| Crystal | Space group | System | Theory | Remark | Result |
|---|---|---|---|---|---|
| tetragonal Mg4ZnSn3 (110) surface | P4/mmm, #123 | 11.3 Å thick | N12 | - | DOS within ~0.2 eV of EF 0.404 states/eV per atom |
| orthorhombic Cu2GeSeTe2 (100) surface | Imm2, #44 | 8.5 Å thick | DFT (PBEsol) | doubtful: this method may have relaxed the cell to another structure than the given one | DOS within ~0.2 eV of EF 0.553 states/eV per atom |
| tetragonal WFeIr2 (100) surface | I4/mmm, #139 | 7.7 Å thick | DFT (PBEsol) | - | DOS within ~0.2 eV of EF 1.054 states/eV per atom; degree of spin polarisation around EF -11.56 %; largest on-site spin moment 2.600 μ_B |
| MnFeAl | P4/nmm | - | vdW-DF-cx | - | DOS within ~0.2 eV of EF 0.983 states/eV per atom; degree of spin polarisation around EF 31.85 %; largest on-site spin moment 1.682 μ_B |
| tetragonal ScZr4N5 (110) surface | I4/m, #87 | 20.3 Å thick | DFT-LDA | - | DOS within ~0.2 eV of EF 0.287 states/eV per atom |
| cubic Mn2FeGa (110) surface | Fm-3m, #225 | 6.1 Å thick | DFT-LDA | - | DOS within ~0.2 eV of EF 0.893 states/eV per atom; degree of spin polarisation around EF 7.14 %; largest on-site spin moment 3.524 μ_B |
| ZrFeNiSi2 | I-4m2 | (100) surface, 3.7 Å film | r2SCAN meta-GGA | - | DOS within ~0.2 eV of EF 0.546 states/eV per atom |
| Hf2Se | - | (0001) film, about 12 Å thick, with Zr for the outermost Hf | DFT (PBEsol) | - | DOS within ~0.2 eV of EF 1.205 states/eV per atom |